CaNi₄B(101̄0) [P6/mmm, no. 191], no spin | DFT-r2SCAN | surface energy per unit area 1.91 J/m2
BiIn3Te3 [Cm], (511) surface | r²SCAN+rVV10 | surface energy per unit area 0.40 J/m2
CdZn₂Se₃(100) [Cmc2₁, no. 36] | r²SCAN+rVV10 | surface energy per unit area 0.48 J/m2
Al₂Te₂Se(101̄) [Cc, no. 9] | r²SCAN+rVV10 | surface energy per unit area 0.53 J/m2